Simulation summary

crystal & system & functional & remark & result \\
\hline
Nb₂O₅ (111) (B-type pentoxide structure) covered by Ir (001) & - & r2SCAN+rVV10 & - & equilibrium interfacial distance d0 1.82 Å \\
amorphous Hf0.9Ga0.1O1.42N0.35 on GaP & - & dielectric-dependent PBE0 & a learned potential made the glass; this method failed its lab check & calculated energy gap of the insulator 4.746 eV \\
Pt in place of Ni at the interface of NiAl(001) on GaAs(001) & 1.56×10¹⁴ per cm² & HSE06 & an idealized interface; the same calculation in r2SCAN failed its lab check on Si and Ge & energy change on moving the impurity from the main interface site to the Ni site in the second atomic layer of NiAl 0.00 eV; substitutional impurity energy on the nickel site in the bulk region of NiAl, referenced to the principal interface site 0.17 eV \\
ZnSnSb₂ (100) (I-42d)/InGaSb₂ (001) (P-4m2) [zincblende (100)] heterojunction, fit 3 & - & r2SCAN+rVV10 & not checked against measurements & ΔEv (ZnSnSb₂ relative to InGaSb₂) 0.05 eV; ΔEc (ZnSnSb₂ relative to InGaSb₂) 0.25 eV \\
amorphous Y₀.₈Zr₀.₂O₁.₆ on a 4H-SiC substrate & - & r2SCAN with hybrid band edges & a learned potential made the glass; this method failed a lab check: barrier for electrons & CBO (Y₀.₈Zr₀.₂O₁.₆ relative to 4H-SiC) -0.248 eV \\
MgF₂ (100) (P4₂/mnm)/TiC (100) (Fm-3m) interface & - & r2SCAN+rVV10 & an idealized interface; this method failed its lab check & frozen-ion A/C of the interface 4.1 m²/F; frozen-ion interfacial contribution to the equivalent oxide thickness 1.4 Å \\
YB₆ (110) (Pm-3m)/CaO₂ (001) (I4/mmm) interface & - & r2SCAN+rVV10 with HSE06 band edges & this method failed a lab check: a barrier's change between two metals on one substrate & n-type Schottky barrier 3.13 eV; p-type Schottky barrier 1.98 eV \\
Ba₃SiO₅ (112) (I4/mcm)/InS (100) (Pnnm) heterojunction & - & r2SCAN+rVV10 with HSE06 band edges & - & ΔEv (Ba₃SiO₅ relative to InS) 1.32 eV; ΔEc (Ba₃SiO₅ relative to InS) 4.37 eV \\
In (001) (I4/mmm)/Cu₂CdSiSe₄ (010) (Pmn2₁) interface & - & r2SCAN+rVV10 & - & shortest interfacial contact distance 2.67 Å; potential step due to the interface dipole -0.32 eV \\
Pm-3m PdCu3(100) on F-43m ZnSe(100) & - & r2SCAN+rVV10 & this method failed a lab check: work of separation & ideal work of separation 1.70 J/m^2 \\
Sn in place of Si at the interface of TiN(001) on Si(001) & 1.35×10¹⁴ per cm² & HSE06 & a coarse k-mesh; an idealized interface; the same calculation in r2SCAN failed its lab check & dopant-induced shift of the electron Schottky barrier -0.01 eV \\
Nb₃Pt (110) (Pm-3n)/Y₂O₃ (110) (Ia-3) interface & - & r2SCAN+rVV10 & - & shortest interfacial contact distance 2.08 Å; potential step due to the interface dipole 2.66 eV \\
interface between RhSn and α-Ga₂O₃ (11-20) & - & r²SCAN & - & interface energy 1.31 J/m^2 \\
MoS₂ (0001) (P6₃/mmc)/La₂SiO₅ (010) (P2₁/c) heterojunction & - & r2SCAN+rVV10 with HSE06 band edges & - & ΔEv (MoS₂ relative to La₂SiO₅) 1.48 eV; ΔEc (MoS₂ relative to La₂SiO₅) -3.32 eV \\
LiTl (100) (Pm-3m)/PdS₂ (001) (Pbca) interface & - & r2SCAN+rVV10 & - & shortest interfacial contact distance 2.33 Å; potential step due to the interface dipole -1.99 eV \\
ZrSi₂ (010) (Cmcm)/Fe₂O₃ (01-12) (R-3c) interface & - & r2SCAN+rVV10 & - & shortest interfacial contact distance 2.01 Å; potential step due to the interface dipole -0.23 eV \\